Calculated properties

Q: What does DFT-PBEsol give for Cd5Mg2S7 (space group No. 160)?
A: The lowest optical-branch frequency at the BZ center (negative for an imaginary mode) is 23.06 cm⁻¹, the average high-frequency dielectric constant is 5.608 and the orientationally averaged refractive index in the long-wavelength limit is 2.368.

Q: What does DFT (r2SCAN) give for Ga2ZnRu2Mg (space group No. 164)?
A: The mean atomic volume is 14.3 Å³/atom.